orthorhombic Sr2SnF6 (Cmcm, no. 63), element: F, temperature: 800, vacancies: 0; PET-MAD corrected by r2SCAN+rVV10, by classical dynamics; log10 of F's tracer diffusion coefficient (or its upper limit) at 800 K in the perfect crystal, in dynamics under a potential corrected by DFT -5.03 cm²/s; log ionic conductivity of F (or its upper limit) at 800 K in the perfect crystal 0.22 log₁₀ of S/cm; activation energy of F's diffusion in the perfect crystal, in dynamics under a potential corrected by DFT 0.28 eV
monoclinic BaPb3ZnF10 (Cm, no. 8), element: F, temperature: 800, vacancies: 0; PET-MAD corrected by r2SCAN, by classical dynamics; log10 of F's tracer diffusion coefficient (or its upper limit) at 800 K in the perfect crystal, in dynamics under a potential corrected by DFT -5.61 cm²/s; log ionic conductivity of F (or its upper limit) at 800 K in the perfect crystal -0.35 log₁₀ of S/cm; activation energy of F's diffusion in the perfect crystal, in dynamics under a potential corrected by DFT 0.56 eV
monoclinic PbBiF5 (Pm, no. 6), element: F, temperature: 800, vacancies: 0; PET-MAD corrected by r2SCAN, by classical dynamics; log10 of F's tracer diffusion coefficient (or its upper limit) at 800 K in the perfect crystal, in dynamics under a potential corrected by DFT -5.13 cm²/s; log ionic conductivity of F (or its upper limit) at 800 K in the perfect crystal 0.27 log₁₀ of S/cm; activation energy of F's diffusion in the perfect crystal, in dynamics under a potential corrected by DFT 0.34 eV
tetragonal KTlF4 (P4/mmm, no. 123), element: F, temperature: 800, vacancies: 0; PET-MAD corrected by r2SCAN, by classical dynamics; log10 of F's tracer diffusion coefficient (or its upper limit) at 800 K in the perfect crystal, in dynamics under a potential corrected by DFT -5.11 cm²/s; log ionic conductivity of F (or its upper limit) at 800 K in the perfect crystal -0.10 log₁₀ of S/cm; activation energy of F's diffusion in the perfect crystal, in dynamics under a potential corrected by DFT 0.20 eV
rhombohedral CsSrF3 (R-3c, no. 167), element: F, temperature: 800, vacancies: 0; PET-MAD corrected by r2SCAN, by classical dynamics (remark: an upper limit); log10 of F's tracer diffusion coefficient (or its upper limit) at 800 K in the perfect crystal, in dynamics under a potential corrected by DFT -8.62 cm²/s; log ionic conductivity of F (or its upper limit) at 800 K in the perfect crystal -3.82 log₁₀ of S/cm
triclinic Pb2LaF7 (P1, no. 1), element: F, temperature: 800, vacancies: 0; PET-MAD corrected by r2SCAN, by classical dynamics; log10 of F's tracer diffusion coefficient (or its upper limit) at 800 K in the perfect crystal, in dynamics under a potential corrected by DFT -5.22 cm²/s; log ionic conductivity of F (or its upper limit) at 800 K in the perfect crystal 0.10 log₁₀ of S/cm; activation energy of F's diffusion in the perfect crystal, in dynamics under a potential corrected by DFT 0.33 eV
ScZrF7 (P42nm), element: F, temperature: 800, vacancies: 0; PET-MAD corrected by r2SCAN, by classical dynamics; log10 of F's tracer diffusion coefficient (or its upper limit) at 800 K in the perfect crystal, in dynamics under a potential corrected by DFT -5.94 cm²/s; log ionic conductivity of F (or its upper limit) at 800 K in the perfect crystal -1.04 log₁₀ of S/cm; activation energy of F's diffusion in the perfect crystal, in dynamics under a potential corrected by DFT 0.35 eV
monoclinic CsPb4LaF12 (C2, no. 5), element: F, temperature: 800, vacancies: 0; PET-MAD corrected by r2SCAN, by classical dynamics; log10 of F's tracer diffusion coefficient (or its upper limit) at 800 K in the perfect crystal, in dynamics under a potential corrected by DFT -4.95 cm²/s; log ionic conductivity of F (or its upper limit) at 800 K in the perfect crystal 0.07 log₁₀ of S/cm; activation energy of F's diffusion in the perfect crystal, in dynamics under a potential corrected by DFT 0.28 eV
monoclinic Tl2Sr3Pb2F12 (C2/m, no. 12), element: F, temperature: 800, vacancies: 0; PET-MAD corrected by r2SCAN, by classical dynamics; log10 of F's tracer diffusion coefficient (or its upper limit) at 800 K in the perfect crystal, in dynamics under a potential corrected by DFT -5.51 cm²/s; log ionic conductivity of F (or its upper limit) at 800 K in the perfect crystal -0.45 log₁₀ of S/cm